Calculated properties

## MgScAu₂Si₂ [Amm2, no. 38], Al-on-Si substitution (Al_Si), site fraction 1/8
r2SCAN+SOC results
DOS near EF (about ±0.4 eV): 0.337 states/eV per atom